Simulation summary

- AlN, Mg incorporated on the Al sublattice complexed with C incorporated on the N sublattice, charge 0, spin 1, about Cs symmetry, nucleus: Al with 3 N at 1.86 to 1.90 Å and 1 C at 1.95 Å, 1.95 Å from the atom with the most spin: r²SCAN on HSE06 geometries (remark: the ground state is unsure; the isotropic part lacks core polarization) isotropic ²⁷Al hyperfine coupling a -26.4 MHz, axial ²⁷Al hyperfine coupling b (A∥ = a + 2b) 0.69 MHz
- alpha-Al₂O₃ in R3̄c, Ni in an interstitial position, charge +2, spin 1, about S6 symmetry, nucleus: Al with 6 O at 1.83 to 2.03 Å, 3.69 Å from the atom with the most spin, mean of 6 alike: r²SCAN on HSE06 geometries (remark: the isotropic part lacks core polarization) isotropic ²⁷Al hyperfine coupling a 1.96 MHz, axial ²⁷Al hyperfine coupling b (A∥ = a + 2b) 0.56 MHz
- MgO in Fm-3m, Al on Mg's site next to a vacancy of Mg, charge 0, spin 1/2, about Cs symmetry, nucleus: Al with 6 O at 1.91 to 2.06 Å, part of the defect, 3.58 Å from the atom with the most spin: DFT-HSE06 (remark: HSE06, which gave the structure, may spread the hole too far; its structure isn't quite that of the measured centre; the isotropic part lacks core polarization) isotropic ²⁷Al hyperfine coupling a -0.96 MHz, axial ²⁷Al hyperfine coupling b (A∥ = a + 2b) 0.37 MHz
- 4H-SiC in P63mc, Al on Si's site next to Ge on Si's site, 4H polytype, charge 0, spin 1/2, on the hexagonal site of Si and the hexagonal site of Si, about C1 symmetry, nucleus: Al with 4 C at 1.96 to 2.01 Å, part of the defect, 2.01 Å from the atom with the most spin: PBEsol on HSE06 geometries (remark: probably depends on the cell's size; the isotropic part lacks core polarization) isotropic ²⁷Al hyperfine coupling a -8.77 MHz, axial ²⁷Al hyperfine coupling b (A∥ = a + 2b) 4.35 MHz
- hexagonal La₂O₃ in P3̄m1, Al incorporated on the La sublattice complexed with Al incorporated on the La sublattice, charge +1, spin 1/2, about C1 symmetry, nucleus: Al with 4 O at 1.77 to 1.86 Å and 1 Al at 2.65 Å, part of the defect, 5.96 Å from the atom with the most spin: DD-PBE0 on HSE06 geometries (remark: the isotropic part lacks core polarization) isotropic ²⁷Al hyperfine coupling a -0.04 MHz, axial ²⁷Al hyperfine coupling b (A∥ = a + 2b) 0.09 MHz